Calculated properties

Task: estimate the HSE06 on r²SCAN geometries result for a Zn atom (bonded to 4 O at 1.88 to 2.08 Å) in amorphous In-Ga-Zn oxide (In:Ga:Zn = 1:1:4) (defect-free, quenched sample 3) (remark: such values missed their lab check; a learned potential made the glass).
Answer: ⁶⁷Zn NQCC (C_Q) -25.6 MHz

Q: What does HSE06 on r²SCAN geometries give for a Zn atom (bonded to 4 O; 3.52 Å from the defect) at an O vacancy holding one H (charge +1; as H on metal; the missing O was bonded to 1 In and 3 Zn; nearest metals Zn at 1.9 Å, Zn at 2.0 Å, In at 2.3 Å, Zn at 2.4 Å and Zn at 3.1 Å) in amorphous ternary oxide containing indium and zinc in a mole ratio of 1 to 3 (remark: such values missed their lab check; a learned potential made the glass)?
A: The ⁶⁷Zn NQCC (C_Q) is 21.3 MHz.

Task: estimate the HSE06 on r²SCAN geometries result for a Zn atom (bonded to 4 O; 3.28 Å from the defect) at an O vacancy (charge +2; the missing O was bonded to 3 In and 1 Zn; nearest metals In at 1.8 Å, Zn at 2.2 Å, In at 2.4 Å, In at 2.6 Å and Zn at 3.3 Å) in amorphous InGaZnO4 (cooled at 270 K/ps) (remark: such values missed their lab check; a learned potential made the glass; includes a lasting rearrangement of the glass).
Answer: ⁶⁷Zn NQCC (C_Q) 16.4 MHz

Task: estimate the DFT (r2SCAN) result for a Zn atom (bonded to 4 O at 1.92 to 2.15 Å) in amorphous In-Ga-Zn oxide (In:Ga:Zn = 1:1:2) (defect-free, quenched sample 5) (remark: such values missed their lab check; a learned potential made the glass).
Answer: ⁶⁷Zn NQCC (C_Q) -22.9 MHz and asymmetry parameter of the nuclear quadrupole interaction 0.40

Task: estimate the DFT (r2SCAN) result for a Zn atom (neighbours O at 1.92, 1.95 and 1.96 Å; H at 1.63 Å; nearest metal Zn at 2.99 Å; 1.63 Å from the defect) at an O vacancy holding two H (charge +2; as one H on metal and a hydroxyl; the missing O was bonded to 2 Ga and 1 Zn; nearest metals Ga at 1.7 Å, Ga at 2.1 Å, Zn at 2.2 Å, Zn at 3.3 Å and Zn at 3.5 Å) in amorphous Ga-Zn oxide (Ga:Zn = 1:1) (remark: such values missed their lab check; a learned potential made the glass).
Answer: ⁶⁷Zn NQCC (C_Q) 19.5 MHz and asymmetry parameter of the nuclear quadrupole interaction 0.69

Task: estimate the DFT (r2SCAN) result for a Zn atom (bonded to 4 O at 1.90 to 2.08 Å) (the higher in coupling of 2 such) in non-crystalline In–Ga–Zn oxide with [In]:[Ga]:[Zn] = 2:1:3 (defect-free quenched configuration #1) (remark: such values missed their lab check; a learned potential made the glass).
Answer: ⁶⁷Zn NQCC (C_Q) 21.3 MHz and asymmetry parameter of the nuclear quadrupole interaction 0.41

Task: estimate the LAK on r²SCAN geometries result for a Zn atom (bonded to 4 O and 1 H; to 4 O without the defect; 1.68 Å from the defect) at an O vacancy holding two H (charge 0; as two H on metals; the missing O was bonded to 2 Ga and 1 Zn; nearest metals Ga at 1.8 Å, Zn at 2.0 Å, Zn at 2.5 Å, Zn at 2.6 Å and Zn at 3.5 Å) in amorphous ternary oxide containing gallium and zinc in a mole ratio of 1 to 2 (remark: such values missed their lab check; a learned potential made the glass; includes a lasting rearrangement of the glass).
Answer: ⁶⁷Zn NQCC (C_Q) -10.7 MHz

Q: What does r²SCAN with semicore states give for a Zn atom (bonded to 4 O at 1.89 to 2.16 Å) in non-crystalline In–Ga–Zn oxide with [In]:[Ga]:[Zn] = 2:1:1 (defect-free quenched configuration #1) (remark: such values missed their lab check; a learned potential made the glass)?
A: The ⁶⁷Zn NQCC (C_Q) is 49.5 MHz.

Task: estimate the LAK on r²SCAN geometries result for a Zn atom (bonded to 4 O; 2.74 Å from the defect) at an O vacancy (charge 0; the missing O was bonded to 2 In and 2 Zn; nearest metals Zn at 1.7 Å, Zn at 1.8 Å, In at 2.4 Å, In at 2.7 Å and Zn at 2.7 Å) in amorphous In-Ga-Zn oxide (In:Ga:Zn = 5:1:3) (remark: such values missed their lab check; a learned potential made the glass).
Answer: ⁶⁷Zn NQCC (C_Q) 25.1 MHz

Q: What does HSE06 on r²SCAN geometries give for a Zn atom (with a share of the trapped electrons; neighbours O at 1.95, 1.99 and 2.02 Å; nearest metal Zn at 2.44 Å; 3.89 Å from the defect) at an O vacancy holding one H (charge -1; as H on metal; the missing O was bonded to 4 Zn; nearest metals Zn at 1.8 Å, Zn at 1.9 Å, Zn at 2.1 Å, Zn at 2.7 Å and Zn at 3.1 Å) in amorphous ternary oxide containing indium and zinc in a mole ratio of 1 to 5 (remark: such values missed their lab check; a learned potential made the glass; it may ionize in a larger cell; metals trap two of the electrons, and in HSE06 such forms are almost never as stable as charge +1)?
A: The ⁶⁷Zn NQCC (C_Q) is 25.2 MHz and the asymmetry parameter of the nuclear quadrupole interaction is 0.29.

Q: What does HSE06 on r²SCAN geometries give for a Zn atom (bonded to 4 O; 3.93 Å from the defect) at an O vacancy holding one H (charge +1; as H on metal; the missing O was bonded to 4 In; nearest metals In at 2.1 Å, In at 2.2 Å, In at 2.8 Å, Zn at 3.2 Å and In at 3.2 Å) in amorphous ternary oxide containing indium and zinc in a mole ratio of 1 to 1 (remark: such values missed their lab check; a learned potential made the glass; includes a lasting rearrangement of the glass)?
A: The ⁶⁷Zn NQCC (C_Q) is 28.2 MHz.

Q: What does DFT (r2SCAN) give for a Zn atom (bonded to 4 O; 2.55 Å from the defect) at interstitial H (charge -1; as a hydroxyl; nearest metals Zn at 2.4 Å, Zn at 2.5 Å, In at 2.8 Å, In at 2.9 Å and In at 2.9 Å) in non-crystalline In–Ga–Zn oxide with [In]:[Ga]:[Zn] = 2:2:1 (remark: such values missed their lab check; a learned potential made the glass; metals trap two of the electrons, and in HSE06 such forms are almost never as stable as charge +1; includes a lasting rearrangement of the glass)?
A: The ⁶⁷Zn NQCC (C_Q) is 34.0 MHz and the asymmetry parameter of the nuclear quadrupole interaction is 0.54.

Task: estimate the HSE06 on r²SCAN geometries result for a Zn atom (bonded to 4 O; to 5 O without the defect; 2.90 Å from the defect) at interstitial H (charge -1; as a hydroxyl; nearest metals Ga at 2.4 Å, Ga at 2.4 Å, Ga at 2.5 Å, Ga at 2.5 Å and Ga at 2.6 Å) in amorphous Ga-Zn oxide (Ga:Zn = 2:1) (remark: such values missed their lab check; a learned potential made the glass; metals trap two of the electrons, and in HSE06 such forms are almost never as stable as charge +1).
Answer: ⁶⁷Zn NQCC (C_Q) -16.4 MHz

Q: What does LAK on r²SCAN geometries give for a Zn atom (bonded to 4 O; 2.98 Å from the defect) at interstitial H (charge -1; as H on metal; nearest metals In at 1.9 Å, In at 1.9 Å, Ga at 2.7 Å, Zn at 3.0 Å and Zn at 3.0 Å) in amorphous In-Ga-Zn oxide (In:Ga:Zn = 3:1:1) (remark: such values missed their lab check; a learned potential made the glass; usually not the lowest form at this charge; includes a lasting rearrangement of the glass; the sign means little, as η is near 1)?
A: The ⁶⁷Zn NQCC (C_Q) is -25.4 MHz.

Task: estimate the HSE06 on r²SCAN geometries result for a Zn atom (bonded to 4 O; 3.59 Å from the defect) at an O vacancy (charge +2; the missing O was bonded to 1 In and 3 Zn; nearest metals Zn at 2.0 Å, Zn at 2.0 Å, Zn at 2.3 Å, In at 2.7 Å and In at 3.3 Å) in amorphous In-Zn oxide (In:Zn = 2:1) (remark: such values missed their lab check; a learned potential made the glass).
Answer: ⁶⁷Zn NQCC (C_Q) 19.0 MHz

Q: What does DFT (r2SCAN) give for a Zn atom (bonded to 5 O; 3.43 Å from the defect) at interstitial H (charge +1; as a hydroxyl; nearest metals Ga at 2.4 Å, In at 2.4 Å, Zn at 2.5 Å, Ga at 2.6 Å and Ga at 2.9 Å) in non-crystalline In–Ga–Zn oxide with [In]:[Ga]:[Zn] = 2:3:1 (remark: such values missed their lab check; a learned potential made the glass)?
A: The ⁶⁷Zn NQCC (C_Q) is 19.7 MHz and the asymmetry parameter of the nuclear quadrupole interaction is 0.86.

Q: What does DFT (r2SCAN) give for a Zn atom (bonded to 4 O and 1 H; to 4 O without the defect; 2.13 Å from the defect) at interstitial H (charge -1; as H on metal; nearest metals Ga at 1.6 Å, Zn at 2.1 Å, In at 3.1 Å, Zn at 3.2 Å and In at 3.3 Å) in non-crystalline In–Ga–Zn oxide with [In]:[Ga]:[Zn] = 3:1:2 (remark: such values missed their lab check; a learned potential made the glass; usually not the lowest form at this charge; includes a lasting rearrangement of the glass)?
A: The ⁶⁷Zn NQCC (C_Q) is 21.5 MHz and the asymmetry parameter of the nuclear quadrupole interaction is 0.52.

Task: estimate the HSE06 on r²SCAN geometries result for a Zn atom (bonded to 4 O; 2.40 Å from the defect) at an O vacancy (charge +2; the missing O was bonded to 1 Ga and 3 Zn; nearest metals Ga at 2.1 Å, Zn at 2.4 Å, Zn at 2.4 Å, Zn at 2.6 Å and Zn at 2.9 Å) in non-crystalline In–Ga–Zn oxide with [In]:[Ga]:[Zn] = 1:3:6 (remark: such values missed their lab check; a learned potential made the glass; includes a lasting rearrangement of the glass).
Answer: ⁶⁷Zn NQCC (C_Q) 25.1 MHz

Q: What does DFT (r2SCAN) give for a Zn atom (bonded to 4 O; 2.37 Å from the defect) at an O vacancy holding one H (charge +1; as H on metal; the missing O was bonded to 1 In and 3 Zn; nearest metals Zn at 1.8 Å, In at 2.1 Å, Zn at 2.4 Å, Zn at 2.4 Å and In at 3.6 Å) in amorphous In-Ga-Zn oxide (In:Ga:Zn = 5:1:6) (remark: such values missed their lab check; a learned potential made the glass)?
A: The ⁶⁷Zn NQCC (C_Q) is 26.6 MHz and the asymmetry parameter of the nuclear quadrupole interaction is 0.21.

Q: What does HSE06 on r²SCAN geometries give for a Zn atom (bonded to 4 O at 1.91 to 2.01 Å) in amorphous Ga-Zn oxide (Ga:Zn = 1:5) (defect-free, quenched sample 2) (remark: such values missed their lab check; a learned potential made the glass)?
A: The ⁶⁷Zn NQCC (C_Q) is 14.3 MHz.

Task: estimate the r²SCAN with semicore states result for a Zn atom (bonded to 4 O at 1.90 to 2.05 Å) in non-crystalline In–Ga–Zn oxide with [In]:[Ga]:[Zn] = 4:2:3 (defect-free quenched configuration #1) (remark: such values missed their lab check; a learned potential made the glass).
Answer: ⁶⁷Zn NQCC (C_Q) 23.2 MHz

Task: estimate the DFT (r2SCAN) result for a Zn atom (bonded to 3 O; to 4 O without the defect; 2.56 Å from the defect) at an O vacancy (charge 0; the missing O was bonded to 1 In and 3 Zn; nearest metals In at 1.9 Å, Zn at 2.0 Å, Zn at 2.5 Å, Zn at 2.6 Å and Zn at 3.3 Å) in amorphous ternary oxide containing indium and zinc in a mole ratio of 1 to 2 (remark: such values missed their lab check; a learned potential made the glass; the structure isn't a minimum in HSE06; includes a lasting rearrangement of the glass).
Answer: ⁶⁷Zn NQCC (C_Q) 55.7 MHz and asymmetry parameter of the nuclear quadrupole interaction 0.01

Q: What does HSE06 on r²SCAN geometries give for a Zn atom (bonded to 4 O at 1.89 to 2.14 Å) in non-crystalline In–Ga–Zn oxide with [In]:[Ga]:[Zn] = 1:3:2 (defect-free quenched configuration #4) (remark: such values missed their lab check; a learned potential made the glass)?
A: The ⁶⁷Zn NQCC (C_Q) is -33.5 MHz.

Q: What does HSE06 on r²SCAN geometries give for a Zn atom (bonded to 4 O; 3.06 Å from the defect) at an O vacancy (charge 0; the missing O was bonded to 2 In and 2 Zn; nearest metals In at 2.0 Å, In at 2.2 Å, Zn at 2.6 Å, Zn at 3.1 Å and In at 3.7 Å) in non-crystalline In–Ga–Zn oxide with [In]:[Ga]:[Zn] = 2:1:2 (remark: such values missed their lab check; a learned potential made the glass; it may ionize in a larger cell)?
A: The ⁶⁷Zn NQCC (C_Q) is 26.4 MHz.

Q: What does DFT (r2SCAN) give for a Zn atom (bonded to 4 O; 3.15 Å from the defect) at an O vacancy holding one H (charge +1; as H on metal; the missing O was bonded to 4 In and 1 Zn; nearest metals Zn at 1.9 Å, In at 2.4 Å, In at 2.6 Å, In at 2.8 Å and In at 2.8 Å) in amorphous ternary oxide containing indium and zinc in a mole ratio of 5 to 1 (remark: such values missed their lab check; a learned potential made the glass)?
A: The ⁶⁷Zn NQCC (C_Q) is -21.8 MHz and the asymmetry parameter of the nuclear quadrupole interaction is 0.77.